Calculations on Ir at the Σ9 (221)[1-10] symmetric tilt grain boundary in bcc Mo (one solute atom per 0.89 nm²) with r2SCAN (remark: only its sign was checked against measurements) yield a Rice-Wang change in work of separation per solute atom, solute at its most stable site on either fracture surface (negative if embrittling) of 0.67 eV and a change in work of separation per area, solute in the most favourable surface site on either side of the fracture of 0.12 J/m².
Calculations on AlP (space group F-43m) doped with 7.6×10²⁰ cm⁻³ Cd occupying 3.12% of the Al sublattice (periodic charge-neutral doping, pristine r2SCAN lattice constants, SOC not included) with TASK on r²SCAN geometries (remark: not checked against measurements) yield a ΔE_VBM (doped minus undoped, host cores aligned) of 0.176 eV, a retained spectral weight at the valence band maximum (VBM) of 76 %, a percentage contribution of cadmium to the valence band maximum (VBM) of 6.6 %, a CBM shift upon doping, with host-core alignment of 0.063 eV, a conduction-band-edge spectral weight after doping of 98 % and a percentage contribution of cadmium to the conduction band minimum (CBM) of 1.5 %.
Calculations on the reaction Si-O + HBr → Si-Br + H-O of one molecule with one Si-O bond in fluorinated silicate glass (SiOF) containing 7 at.% F (Si36F8O68 cell) (one bond picked for low TS energy, r = 1.62 Å, attacked Si coordination: 1 F + 3 O, leaving O coordination: 2 Si, angle at leaving atom: 133°) with r²SCAN+rVV10 (remark: this method missed its lab check on reaction energies; the glass is a bond-switching model) yield a ΔE_rxn (vs. free molecule + empty glass, negative = favourable) of 0.15 eV.
Calculations on substitutional sodium on the aluminum site in Al3Nb [I4/mmm, No. 139] (most stable of the symmetry-inequivalent sites, chemical-potential limits from the pure elements or the onset of spontaneous vacancies, other compounds neglected) with r2SCAN (remark: not checked against measurements) yield a heat of solution of bulk sodium at the Nb-rich limit of 2.03 eV and a heat of solution of bulk sodium at the Al-rich limit of 2.67 eV.
Calculations on cleavage on the (100) plane of CuAl2 [I4/mcm] (C16 structure, a cut that shares one atomic plane's atoms between the two sides, with Al outermost on both sides) with r2SCAN (remark: this cut was chosen for its relaxed work, and a flat one may break fewer bonds) yield an unrelaxed separation energy at an opening displacement of 1.05 Å of 1.614 J/m², an unrelaxed separation energy at an opening displacement of 1.4 Å of 2.114 J/m², an unrelaxed separation energy at an opening displacement of 1.9 Å of 2.578 J/m², an unrelaxed separation energy at an opening displacement of 2.6 Å of 2.957 J/m², an unrelaxed separation energy at an opening displacement of 3.6 Å of 3.192 J/m² and a rigid separation energy in the large-separation limit of 3.314 J/m².
With HSE06, we obtain for Li on Zn's site next to Sn on Ga's site in InGaZnO4 [P2/m] (Ga and Zn ordered in rows, charge +1, spin 1/2, about C1 symmetry, nucleus: O with 2 Ga at 1.97 to 1.98 Å and 1 Li at 2.14 Å, with the most spin) a p-orbital spin population in the atom's PAW sphere of 0.663 electrons.
With r²SCAN ΔSCF on r²SCAN+rVV10 geometries, we obtain for an In atom (in C6H18ClInSbSi2; bonded to Cl and Sb, and to 2 O of the surface) of the adsorbed product of the step O-InCl2* + Sb(SiMe3)3 → O-InCl(Sb(SiMe3)2)* + SiMe3Cl (earlier: InCl3 monomer binds at O-H and loses Cl as HCl) on (101) surface of α-cristobalite SiO2 with a single-silanol density of 4.9 nm⁻² (adsorbed at an areal density of 0.61/nm²) (remark: not checked against measurements; the product may have lower forms) an initial-state In 3d5/2 chemical shift referenced to In bonded to 3 Cl atoms in the free InCl3 molecule of -1.22 eV.
Calculations on HfO2, tetragonal, S.G. P42/nmc, cation sites 6.25% Ba and 12.5% Nb (fully relaxed, single Hf26Nb4Ba2O64 SQS) with r2SCAN (remark: not checked against measurements; the tetragonal cell is distorted, and is tetragonal only on average) yield a shortest edge length of the pseudo-cubic unit cell of 5.075 angstrom, an intermediate pseudocubic lattice constant of 5.189 angstrom and a longest pseudocubic lattice constant of 5.438 angstrom.
Calculations on an O vacancy with added F near the interface of SiO2 on the polar faces of 4H-SiC (in a-SiO2 0.7 Å from interface 2, the C-face 4H-SiC(000-1)/a-SiO2 interface) with TASK (remark: one site in one model; shallow levels aren't counted; its depth differs with its charge) yield a q(EF = E_VBM), 4H-SiC of 0.00 e and a thermodynamically stable charge state with the Fermi level at the 4H-SiC CBM of -1 e.
Calculations on gaseous n-Si4H10 (name: tetrasilane) with binary-encounter-Bethe (BEB) theory on G0W0 levels//ωB97X-D3(BJ) (remark: not checked against measurements) yield an ionization rate constant Kiz for Maxwellian electrons at Te = 2 eV of 5.3e-16 m³/s, an ionization rate constant Kiz for Maxwellian electrons at Te = 3 eV of 4.6e-15 m³/s, an ionization rate constant Kiz for Maxwellian electrons at Te = 5 eV of 3e-14 m³/s and an ionization rate constant Kiz for Maxwellian electrons at Te = 10 eV of 1.5e-13 m³/s.
With r2SCAN, we obtain for a Ga atom (with a share of the trapped electrons; neighbours O at 1.87, 1.91 and 1.97 Å; nearest metal Ga at 2.40 Å; 1.56 Å from the defect) at an O vacancy holding one H (charge -1; as H on metal; the missing O was bonded to 3 Ga; nearest metals Ga at 1.6 Å, Ga at 1.7 Å, Ga at 2.1 Å, Ga at 3.2 Å and Ga at 3.6 Å) in a-Ga-Zn-O (cation ratio Ga:Zn = 5:1) (remark: not checked against measurements; a learned potential made the glass; metals trap two of the electrons; without the cell's charged background, about 0.2 eV higher per unit of positive charge; with the core hole its sign may differ) a Ga 1s binding energy shift without final-state effects, relative to the Ga average in the defect-free film of 0.13 eV and a ΔEB(Ga 1s, initial state) with respect to the same site in the defect-free cell of 0.36 eV.
With HSE06-D3(BJ)//r²SCAN+rVV10, we obtain for the etch step (*N)2SiF2 + HCl(g) + NH3(g) → (*N)SiClF2 + *NH + NH3(g) (HCl breaking the Si-N back bond, with NH3 as the proton's relay; once the site has reacted with 1 HF; the site also has a dative bond to *NH2) on β-Si3N4(0001) with NH2 and NH coverages of 6.0 and 6.0 nm⁻² (supercell cross-section 1.50 nm²) (remark: r2SCAN+rVV10 missed its lab check on barriers; a higher saddle may lie on the way; other bonds change too; the saddle covers only a later part of the step; the saddle covers only part of the step) a backward barrier from a reaction intermediate of 1.92 eV.
With r²SCAN with semicore states, we obtain for an O atom (bonded to 3 In and 1 Ga at 1.93 to 2.32 Å) in a-In-Ga-O (cation ratio In:Ga = 3:1) (quenched structure 5, no defects) (remark: such values missed their lab check; a learned potential made the glass) a ¹⁷O quadrupole coupling C_Q (eQV_zz/h) of 2.71 MHz.
With HSE06+D3(BJ)//r²SCAN+rVV10, we obtain for a 4-atom Al cluster on monolayer MoTe2 (lowest form found, unreacted with the surface) (remark: the same calculation in r2SCAN+rVV10 missed its lab check) an island binding energy per atom with respect to well-separated adatoms (> 0 if bound) of 0.41 eV, an Eb/n relative to isolated gas-phase atoms (positive = bound) of 2.24 eV and an energy to split into supported clusters of 2 and 2 atoms of 1.52 eV.
With B3LYP-D4/C-PCM, we obtain for the intermediate of the YF2(H2O)-OY(OH)2(H2O) + HCl reaction (Y2O3 cluster model, Y–O cleavage, in water) (3 further explicit waters, etchant at 1 mol/L, its parts already together, a path on which the metal first binds the new group; at this point: with the bond whole and a new group other than water on the metal) a ∠(new ligand–central atom–leaving group) of 92 deg.
Calculations on the reaction O-H* + Ti(NMe2)4 → O-Ti(NMe2)3* + HNMe2 (first ligand exchange) on hydroxylated (010) surface of β-Ga2O3 with terminal and bridging OH densities of 5.8 and 5.8 nm⁻², respectively (periodic surface cell, 1.37 nm²) with RPBE//r²SCAN+rVV10 (remark: r2SCAN+rVV10 missed its lab check on barriers; a lower path may exist) yield an Ea from the adsorbed state of 0.25 eV, a transition state energy with respect to the isolated reactants of 1.29 eV, a backward barrier from the adsorbed products of 0.64 eV and an overall barrier height, largest energy difference between any state and a later, higher one, counting desorption of 1.29 eV.
Calculations on a Zn atom (bonded to 4 O; 2.98 Å from the defect) at an O vacancy holding two H (charge +2; as one H on metal and a hydroxyl; the missing O was bonded to 2 Ga and 1 Zn; nearest metals Ga at 1.8 Å, Ga at 1.9 Å, Zn at 3.2 Å, Ga at 3.4 Å and Ga at 3.5 Å) in amorphous Ga-Zn oxide (Ga:Zn = 2:1) with LAK on r²SCAN geometries (remark: such values missed their lab check; a learned potential made the glass) yield a C_Q(⁶⁷Zn) of 22.2 MHz.
With r2SCAN, we obtain for SiGe (space group F-43m) doped with 7.3×10²⁰ cm⁻³ V occupying 3.12% of the Ge sublattice (ordered alloy host, periodically repeated neutral impurities of -43m point symmetry, r2SCAN lattice of the dopant-free host) (remark: not checked against measurements) a mean NN distance dNN of V of 2.436 angstrom, a V off-centering distance of 0.00 angstrom, a net magnetic moment per dopant of 2.19 μB and a mean nearest-neighbour distance at the substitution site in the pristine host of 2.402 angstrom.
With PBEsol on r²SCAN geometries, we obtain for a single interstitial Ir atom in a-GeS2 (averaged over the lowest-energy site in each cell) (remark: not checked against measurements; a learned potential made the glass; the guest binds to a flaw of the glass in some cells; charge or spin leaves the guest in some cells; a charge between them is left out, as it didn't stay on the guest; inside a band) a charge-state transition level (+3/+1) referenced to the VBM of -0.40 eV.
With r²SCAN+rVV10 on rescaled rev-vdW-DF2 geometries, we obtain for H in place of one Ru atom 4.6 Å below the Ru(10-10) surface (H sits at the side of the vacancy, whose formation is included) (remark: the same calculation in rev-vdW-DF2 missed its lab check on pure metals) a substitution energy E_sub, H on Ru site, μ_H = ½ μ(H2, gas), μ_Ru = μ(bulk Ru) of 2.56 eV.
Calculations on an N atom (in C2H6N; bonded to 2 C, and to 2 Ir of the surface) of the adsorbed product of the step Ti(NMe2)3* → Ti(NMe2)2* + NMe2* (earlier: Ti(NMe2)4 dissociates at its bond to NMe2) on clean (111) surface of iridium (adsorbed at an areal density of 0.98/nm²) with PBEsol ΔSCF on r²SCAN+rVV10 geometries (remark: its lab check passed, but had no case like this; the product may have lower forms) yield an EB(N 1s) (EF = 0, calibrated to one experimental line) of 398.94 eV.
With HSE06, we obtain for interstitial chlorine in amorphous indium gallium oxide (In:Ga = 1:5) (remark: a learned potential made the glass; not checked against measurements; a lower hop is often missed; one hop doesn't show how mobile it is) a std. dev. over sites of the minimum single-hop Cl migration energy, charge state -1 of 0.72 eV.
Calculations on a missing oxygen atom complexed with substitutional magnesium on the titanium site in rutile (TiO2) (charge -1, spin 1/2, about C1 symmetry, nucleus: Ti with 6 O at 1.91 to 2.03 Å, 3.53 Å from the atom with the most spin, mean of 2 alike) with PBEsol on HSE06 geometries yield an integrated spin magnetization in the atom's Voronoi volume of 0.030 electrons.
With rev-vdW-DF2, we obtain for atomic Al adsorbed on Al/Cu-terminated η2-CuAl(001) (axes b < c < a) (remark: this method missed its lab check) an E_form relative to bulk Al of 0.15 eV.
With ωB97M-V//r²SCAN+rVV10, we obtain for the etch step (*C)2(*CH)CH + H(g) → (*C)2CH2 + *CH• (H• breaking the C-C dimer bond) on diamond(100)(2×1) with each dimer atom capped by one H (1.01 nm^2 surface supercell) (remark: r2SCAN+rVV10 missed its lab check on barriers; its electronic state is in doubt; semilocal DFT tends to lower or remove radicals' barriers) an Ea from the adsorbed state of 1.67 eV and an effective barrier, defined as the largest rise from any state to a later state of 1.74 eV.
With PBEsol ΔSCF on r²SCAN geometries, we obtain for a vacancy of O next to interstitial H in rutile GeO2 [P42/mnm] (charge +1, atom: O with 3 Ge at 1.79 to 1.88 Å, 3.9 Å from the defect) (remark: such values missed their lab check; the H fills the vacancy) an O 1s binding energy shift with respect to the pristine bulk of 0.75 eV.
With LDA, we obtain for (Zn, Ti) co-doped layered hexagonal GaN with 16.7% Zn and 16.7% Ti on the cation sites, layers held flat (in-plane lattice fixed to that of wurtzite (0001) at +2% biaxial strain, one Ga32Zn8Ti8N48 special quasirandom structure) (remark: not checked against measurements) a relative energy (wurtzite film = 0) of 302.4 meV per formula unit.
With ωB97M-V/C-PCM//B3LYP-D4, we obtain for the aqueous reaction S(O)2(OH)(OOH) + Ge(GeH3)4 → H2SO4 + Ge(GeH3)3(OGeH3) (undissociated molecules at 1 mol/L in pure water, no explicit solvent) (remark: checked against only a few measurements) a reaction free energy at 25 °C of -343.7 kJ/mol.
With HISS, we obtain for interstitial hydrogen in amorphous indium hafnium oxide (In:Hf = 5:1) (number of atoms: 155, sample index: 3, Fermi level: CBM, reference: ½H2) (remark: a learned potential made the glass; not checked against measurements; includes a lasting rearrangement of the glass) a minimum E_form over sites (q = -1, hydroxyl next to 2 trapped electrons) of 0.06 eV.
Calculations on Si-P bond breaking in the cluster SiF3-PH2, modelling phosphorus-doped silicon, by HF2⁻ in aqueous solution (3 additional explicit water molecules, 1 M etchant, associative mechanism) with PBE0-D3(BJ)/SMD//B3LYP-D4 (remark: this method missed its lab check) yield a ΔGRC relative to isolated reactants (T = 25 °C) of 34.5 kJ/mol, a relative Gibbs energy of intermediate 1 (adduct, 25 °C, separated reactants = 0) of -13.8 kJ/mol, a relative Gibbs energy of TS2 (Si-F formation and H transfer, 25 °C, separated reactants = 0) of 12.7 kJ/mol, a relative Gibbs energy of the adduct INT2 (25 °C, separated reactants as zero) of -5.4 kJ/mol, a Gibbs energy ΔG of transition state 3 (involving 2 hydrogen transfers) at 25 °C referenced to the reactants at infinite separation of -2.6 kJ/mol and a Gibbs energy of the third reaction intermediate (adduct) minus the summed Gibbs energies of the individual reactants at 25 °C of -80.5 kJ/mol.
With RPBE, we obtain for a regular Si-N bond near the interface of Si3N4 on the polar faces of Al0.25Ga0.75N (1.1 Å into the amorphous Si3N4 from interface 2, the N face, (000-1), of Al0.25Ga0.75N against Si3N4, total charge 0, reaction: Si-N + H2O → Si-OH + H-N) (remark: one path at one site in one model; the bonds that change differ from those named; an end point may not be fully relaxed; may include a change elsewhere in the stack; more than one step, with one saddle converged; the path dips below its end; not checked against measurements) a reverse activation energy of 1.56 eV.
Calculations on the ligand transfer F* + TiCl4 → Cl* + TiFCl3, which hands Cl to a top Ga atom (originally bonded to 3 N and 3 F) on F-covered GaN(0001) having three F atoms for each four uppermost Ga (1.40 nm^2 surface supercell) with HSE06-D3(BJ)//r²SCAN+rVV10 (remark: not checked against measurements; other bonds change too; the polar slab has an unscreened field) yield a ΔEr from the lowest-energy bound state found to the separated products of 2.99 eV.